Computed values

| Compound | Symmetry | Functional | Effective paramagnetic moment μ_eff of the isolated f-electron ion at 300 K [μB] |
|---|---|---|---|
| orthorhombic Sm2Bi4O9 | P21212, #18 | the free ion's multiplets | 1.6 |
| NdThP3Se | P21/m | the free ion's multiplets | 3.7 |
| double perovskite Ba2SmSbO6 | - | the free ion's multiplets | 1.6 |
| cubic Laves phase UAl2 | - | the free ion's multiplets | 3.7 |
| orthorhombic PuAl4 | Imma, #74 | the free ion's multiplets | 1.4 |
| orthorhombic PuFeC2 | Amm2, #38 | the free ion's multiplets | 1.4 |
| rhombohedral PrAlH6 | R-3m, #166 | the free ion's multiplets | 3.6 |
| monoclinic NpBi2 | P21/m, #11 | the free ion's multiplets | 2.9 |
| rhombohedral Gd2CBr | R-3m, #166 | the free ion's multiplets | 7.9 |